{"formula": "clean Mo(110) surface", "case": "band of the rock of CH3 bonded to three Mo (mixed with the torsion of CH3 bonded to three Mo; the lower in wavenumber of 2 such; one mode per cell) at the reacting site before the step Me* + H* → CH4 (earlier: CH4 dissociates at a bond to H), 1.1 nm² supercell", "xc": "rev-vdW-DF2", "remark": "not checked against measurements", "infrared intensity (per cell, field normal to the surface) [km/mol]": 0.0}
{"formula": "a-InGaZnO (In:Ga:Zn = 1:3:2)", "case": "hydroxyl's O at interstitial H (charge +1)", "xc": "LAK ΔSCF on r2SCAN geometries", "remark": "a learned potential made the glass; without the cell's charged background, about 0.2 eV higher per unit of positive charge; some sites include a lasting rearrangement of the glass", "core-level O 1s binding-energy shift (relative to its element's mean in the defect-free film, mean over 35 sites) [eV]": 1.56, "core-level O 1s binding-energy shift (relative to its element's mean in the defect-free film, lowest of 35 sites) [eV]": 0.65, "core-level O 1s binding-energy shift (relative to its element's mean in the defect-free film, highest of 35 sites) [eV]": 2.43, "core-level O 1s binding-energy shift (relative to its element's mean in the defect-free film, mean over the 3 sites where it's bonded to 2 Ga) [eV]": 1.97, "core-level O 1s binding-energy shift (relative to its element's mean in the defect-free film, mean over the 5 sites where it's bonded to 1 Ga and 1 Zn) [eV]": 1.51, "core-level O 1s binding-energy shift (relative to its element's mean in the defect-free film, mean over the 3 sites where it's bonded to 1 Ga and 2 Zn) [eV]": 1.91}
{"formula": "a-GaZnO (Ga:Zn = 1:1)", "case": "Zn atom (bonded to 4 O; 3.83 Å from the defect) at interstitial H (charge -1; as a hydroxyl; nearest metals Ga at 2.4 Å, Ga at 2.6 Å, Zn at 2.7 Å, Ga at 2.8 Å and Ga at 2.8 Å)", "xc": "HSE06 on r2SCAN geometries", "remark": "such values missed their lab check; a learned potential made the glass; metals trap two of the electrons; the sign means little, as η is near 1", "quadrupole coupling C_Q of ⁶⁷Zn [MHz]": 8.6}
{"formula": "a-InZnO (In:Zn = 1:1)", "case": "O vacancy holding one H (charge 0; as H on metal; the missing O was bonded to 2 In and 1 Zn; nearest metals Zn at 1.9 Å, In at 2.1 Å, In at 2.9 Å, In at 3.2 Å and In at 3.4 Å)", "xc": "r²SCAN", "remark": "not checked against measurements; a learned potential made the glass; it may ionize in a larger cell; this form is never the stable one in HSE06", "standard deviation of the whole ESR pattern from In, Ga and H hyperfine splittings [mT]": 726.1, "standard deviation of the whole ESR pattern from In, Ga and H hyperfine splittings (without the nucleus that adds most) [mT]": 23.7, "participation ratio of the spin (as a share of a cell of about 160 atoms)": 0.030}
{"formula": "diamond (C)", "case": "interstitial H paired with a substitutional Mg dopant, charge 0, spin 1/2, about Cs symmetry, nucleus: H with 1 C at 1.04 Å and 1 Mg at 1.56 Å, part of the defect, 2.41 Å from the atom with the most spin", "xc": "HSE", "principal ¹H hyperfine value (smallest in size) [MHz]": 0.69, "principal ¹H hyperfine value (middle in size) [MHz]": 3.11, "principal ¹H hyperfine value (largest in size) [MHz]": -8.51}
{"formula": "(0001)-oriented β-Si3N4 with 6.0 NH2 and 6.0 NH surface species per nm²", "case": "band of the free N-H stretch of hydrogen-bonded NH2 bonded to Si (the lower in wavenumber of 2 such; one mode per cell) at the reacting site before the step N-H* + N-Hf(NH2)3* → (N)2Hf(NH2)2* + NH3 (earlier: HfCl4 binds at N-H and loses Cl as HCl, then NH3 replaces the grafted group's Cl with NH2, releasing HCl (three times)), 1.5 nm² supercell", "xc": "rev-vdW-DF2", "remark": "such values missed their lab check in r2SCAN+rVV10", "harmonic wavenumber [cm-1]": 3412}
{"formula": "oxidative addition RhH(CO)3(g) + CH3OH(g) → RhH2(CH3O)(CO)3(g)", "xc": "ωB97X-D3(BJ)", "Hirshfeld charge on the Rh in the first reactant [e]": 0.07, "O-H distance (reacting bond in the second reactant) [Å]": 0.96, "O-H Mayer bond order (reacting bond in the second reactant)": 0.98, "Hirshfeld charge on the O in the second reactant [e]": -0.26}
{"formula": "slab of Ge(111) whose top-layer atoms are each capped with one H", "case": "etch step (*Ge)SiH3 + HF(g) → *GeH + SiH3F(g) (HF breaking the last Si-Ge back bond), 1.25 nm² supercell", "xc": "HSE06-D3(BJ)//r2SCAN+rVV10", "remark": "not checked against measurements", "adsorption energy before reaction (negative if bound) [eV]": -0.15, "reaction energy (from the separated reactants to the separated products) [eV]": -0.59, "reaction energy (from the separated reactants to the adsorbed products, before desorption) [eV]": -0.77, "desorption energy of the gaseous product [eV]": 0.18}
{"formula": "HfZrO4", "sg": "No. 7", "case": "Sr substitutional on Hf paired with a La substitutional on Zr, polar orthorhombic phase, Hf and Zr in alternate (001) planes, charge 0, spin 1/2, about C1 symmetry, nucleus: Sr with 8 O at 2.31 to 3.11 Å, part of the defect, 5.73 Å from the atom with the most spin", "xc": "HSE", "remark": "the defect's images may have set the spin's place; the isotropic part lacks core polarization", "isotropic ⁸⁷Sr hyperfine coupling a [MHz]": 0.03, "axial ⁸⁷Sr hyperfine coupling b (A∥ = a + 2b) [MHz]": -0.03}
{"formula": "AlI on Al-terminated D0₂₃-ZrAl3(110)", "xc": "detailed balance with unit sticking on optB88-vdW//rev-vdW-DF2", "remark": "the same calculation in rev-vdW-DF2 missed its lab check on binding energies", "log10 of the desorption rate constant in s⁻¹ (200 °C)": -3.8, "log10 of the desorption rate constant in s⁻¹ (300 °C)": -0.4, "log10 of the desorption rate constant in s⁻¹ (400 °C)": 2.0}
{"formula": "a-InGaO (In:Ga = 1:5)", "case": "O atom (bonded to 3 Ga; 2.93 Å from the defect) at an O vacancy holding one H (charge -1; as H on metal; the missing O was bonded to 3 Ga; nearest metals Ga at 2.0 Å, Ga at 2.2 Å, Ga at 2.2 Å, Ga at 3.4 Å and In at 3.5 Å)", "xc": "r²SCAN", "remark": "not checked against measurements; a learned potential made the glass; it may ionize in a larger cell; metals trap two of the electrons, and in HSE06 such forms are almost never as stable as charge +1; without the cell's charged background, about 0.2 eV higher per unit of positive charge; with the core hole its sign may differ", "initial-state O 1s binding-energy shift (relative to its element's mean in the defect-free film) [eV]": 0.02, "initial-state O 1s binding-energy shift (relative to the same atom without the defect) [eV]": -0.13}
{"formula": "AlN", "case": "Ca substitutional on Al, charge 0, spin 1/2, about Cs symmetry, nucleus: Ca with 5 N at 2.18 to 2.91 Å, part of the defect, 2.22 Å from the atom with the most spin", "xc": "DD-PBE0 on HSE06 geometries", "remark": "the isotropic part lacks core polarization", "isotropic ⁴³Ca hyperfine coupling a [MHz]": -12.1, "axial ⁴³Ca hyperfine coupling b (A∥ = a + 2b) [MHz]": -8.34}
{"formula": "Mn_2 cluster on monolayer MoTe2", "xc": "r2SCAN+rVV10", "remark": "this method missed its lab check; reactions weren't searched for, so a lower one may exist", "energy of a form that breaks surface bonds, relative to the lowest intact form [eV]": -2.39}
{"formula": "GaP", "case": "Hg substitutional on Ga, charge 0, spin 1/2, about Cs symmetry, nucleus: Ga with 4 P at 2.34 to 2.37 Å, 2.34 Å from the atom with the most spin, mean of 2 alike", "xc": "HSE", "remark": "probably depends on the cell's size; sensitive to the k-mesh", "net spin on the atom (in its Voronoi cell) [electrons]": 0.004, "net s spin on the atom (in its PAW sphere) [electrons]": -0.003, "net d spin on the atom (in its PAW sphere) [electrons]": 0.008}
{"formula": "reaction Ir(MeCp)(chd)* → Ir(chd)* + (MeCp)* on Ir(111) precovered with 5.6 CO per nm²", "case": "1.61 nm² cell, chd: 1,3-cyclohexadiene", "xc": "RPBE//rev-vdW-DF2", "remark": "the clean surface's value is doubtful; DFT didn't follow the whole path; it binds differently on the clean surface; the clean surface's cell may differ in width", "energy of the transition state less that on the clean surface, both relative to the gas [eV]": 0.85}
{"formula": "carbon substituting for oxygen near the interface of amorphous HfO2 on amorphous InGaZn4O7", "case": "d_int = 6.2 Å (in a-InGaZn4O7, from interface #1)", "xc": "HISS", "remark": "one site in one model; a metastable level in HSE06; includes a wider rearrangement of the stack; an unsure charge correction; the same calculation in HSE06 missed its lab check", "transition level above valence band of amorphous InGaZn4O7 (+5/+4) [eV]": 1.50}
{"formula": "layered hexagonal (held flat) GaN with Gd on 33.3% of the cation sites", "case": "clamped to the wurtzite phase's (0001) plane at +3% biaxial strain, one quasi-random Ga32Gd16N48 cell", "xc": "LDA", "remark": "not checked against measurements", "energy relative to the wurtzite film [meV per formula unit]": 238.3}
{"formula": "parallel bilayer of CdI2-type PbCl2 sliding from AbC AbC to AbC BcA stacking", "case": "site letters run upward through the stack, cations lowercase and anions uppercase", "xc": "rev-vdW-DF2", "remark": "not checked against measurements", "lattice constant (fixed at the lone layer's) [Å]": 4.307, "peak interlayer shear stress (out of AbC BcA stacking) [MPa]": 399}
{"formula": "the reaction BH2N(C(CH3)(NCH3))(CH3)* → BHN(C(CH3)(NCH3))(CH3)* + H* on Ru(0001)", "xc": "harmonic transition-state theory on RPBE//rev-vdW-DF2", "remark": "a lower, chelated state may have been missed", "log10 of the forward rate constant in s⁻¹ (200 °C)": 12.3, "log10 of the forward rate constant in s⁻¹ (300 °C)": 12.5, "log10 of the forward rate constant in s⁻¹ (400 °C)": 12.7}
{"formula": "Si3H8* → SiH3SiH2SiH2* + H* on a RuSi(110) slab (CsCl type, Ru/Si-terminated) with a preadsorbed Cl coverage of 7.2 nm⁻²", "case": "0.97 nm² surface supercell", "xc": "r2SCAN+rVV10//rev-vdW-DF2", "remark": "the same calculation in rev-vdW-DF2 missed its lab check on clean surfaces' barriers; the barrier may be too high, as the path starts above the reactants' lowest state; the saddle has no imaginary mode on a rigid slab; the surface itself rearranges; the layer rearranges into a higher form than its reference, and a lower one may exist; the clean surface was searched harder than the layer; the saddle is mainly another motion than the bond's breaking", "energy of the transition state less that on the clean surface, both relative to the gas [eV]": 2.40}
{"formula": "α-Al2O3", "sg": "R-3c", "case": "Ca on Al's site next to Cl on O's site, in its lowest form at each charge", "xc": "r²SCAN", "remark": "not checked against measurements", "transition level above valence band (+1/0) [eV]": 0.23, "pressure coefficient of the transition level's height above the valence band (+1/0) [meV/GPa]": -4, "pressure coefficient of the transition level's depth below the conduction band (+1/0) [meV/GPa]": 53}
{"formula": "In(CH2)(CH3)2 + OH abstraction channel of the gas-phase O + In(CH3)3 reaction", "xc": "transition-state theory with Eckart tunneling on ωB97M-V//ωB97X-D3(BJ)", "remark": "in ωB97M-V at 300 °C it's limited by collisions, so only an upper bound; overstated, as the saddle lies below the reactants; the pair may be trapped as a complex", "log10 of the rate constant in cm³ molecule⁻¹ s⁻¹ (100 °C, high-pressure limit)": -9.2, "log10 of the rate constant in cm³ molecule⁻¹ s⁻¹ (200 °C, high-pressure limit)": -9.2, "log10 of the rate constant in cm³ molecule⁻¹ s⁻¹ (300 °C, high-pressure limit)": -9.2, "log10 of the rate constant in cm³ molecule⁻¹ s⁻¹ (400 °C, high-pressure limit)": -9.1}
{"formula": "amorphous In-Zn oxide (In:Zn = 5:1)", "case": "Zn atom (neighbours O at 1.95, 2.05, 2.05 and 2.19 Å; H at 1.89 Å; nearest metal In at 3.06 Å; 1.89 Å from the defect) at an O vacancy holding one H (charge +1; as H on metal; the missing O was bonded to 3 In and 1 Zn; nearest metals In at 1.8 Å, In at 2.0 Å, Zn at 2.2 Å, In at 2.4 Å and In at 3.4 Å)", "xc": "r2SCAN ΔSCF", "remark": "not checked against measurements; a learned potential made the glass; includes a lasting rearrangement of the glass; without the cell's charged background, about 0.2 eV higher per unit of positive charge", "core-level Zn 2p binding-energy shift (relative to its element's mean in the defect-free film) [eV]": 0.50}
{"formula": "monoclinic ZrO2", "sg": "No. 14", "case": "Si substitutional on Zr paired with a La substitutional on Zr, charge 0, spin 1/2, about C1 symmetry, nucleus: Zr with 7 O at 2.03 to 2.24 Å, 2.22 Å from the atom with the most spin", "xc": "DD-PBE0 on HSE06 geometries", "remark": "a lower, rearranged state exists; the isotropic part lacks core polarization", "axial ⁹¹Zr hyperfine coupling b (A∥ = a + 2b) [MHz]": 0.47}
{"formula": "ZrSi2", "sg": "No. 63", "case": "Cu substitutional on Zr", "xc": "RPBE on r2SCAN geometries", "remark": "not checked against measurements", "solution energy (against bulk Cu and bulk Zr) [eV]": 3.43}
{"formula": "gas-phase ion-pair formation e⁻ + AlCl2(NHtBu) → AlCl(NHtBu)⁺ (rearranged) + Cl⁻ + e⁻", "xc": "CCSD(T)//ωB97X-D3(BJ)", "remark": "not checked against measurements", "thermochemical threshold energy at 0 K [eV]": 8.14}
{"formula": "substitutional lanthanum on an copper site in a-Cu50Ta50", "case": "unweighted average over sites", "xc": "r²SCAN", "remark": "this method missed its lab check; a learned potential made the glass; some hops differ from the host atom's; only 1 site gave a value; sites were chosen for an easy hop of the host's atom", "activation energy of the vacancy hop relative to Cu's own (barrier difference less binding) [eV]": -0.84}
{"formula": "alpha-CaF2", "case": "interstitial Co (Co_i) diffusion, path: the lowest for long-range travel, charge +1", "xc": "r²SCAN", "remark": "the supercell may bias an open shell's anisotropy; not checked against measurements", "migration barrier at a hydrostatic volume change of -1.5% [eV]": 1.928, "migration barrier at a hydrostatic volume change of +1.5% [eV]": 1.689, "migration barrier at -2% biaxial strain in the (001) plane in the most favourable orientation [eV]": 1.978, "migration barrier at +2% biaxial strain in the (001) plane in the most favourable orientation [eV]": 1.541, "migration barrier at -1% strain under uniaxial stress along [110] in the most favourable orientation [eV]": 1.770, "migration barrier at +1% strain under uniaxial stress along [110] in the most favourable orientation [eV]": 1.723}
{"formula": "Au(111) with a terrace F density of 3.4 per nm²", "case": "etch step *AuF + *F → AuF2(g) (the Au is an adatom, and takes F from the terrace), surface unit cell of 1.16 nm²", "xc": "rev-vdW-DF2//r2SCAN+rVV10", "remark": "not checked against measurements", "reaction energy (to the adsorbed products, before desorption) [eV]": -0.61}
{"formula": "ZnO", "case": "O vacancy paired with a Na substitutional on Zn, spin-polarized, total moment 1 μB at charge state 0 and 0 μB at charge state -1", "xc": "HISS", "remark": "one charge is never the lowest (negative U); such values missed their lab check", "emission width at 0 K (hole capture at charge -1) [eV]": 0.43}
{"formula": "zinc blende AlN with In on 8.33% of the cation sites and Y on 8.33% of the cation sites", "case": "stress-free, one quasi-random Al40In4Y4N48 cell", "xc": "r2SCAN+rVV10", "remark": "not checked against measurements", "lattice constant a [Å]": 4.487}
{"formula": "rock salt ZnO with Na on 25% of the cation sites and In on 25% of the cation sites", "case": "stress-free, one quasi-random Zn24Na12In12O48 cell", "xc": "r2SCAN+rVV10", "remark": "this method missed its lab check", "energy relative to the wurtzite phase [meV per formula unit]": -148.8}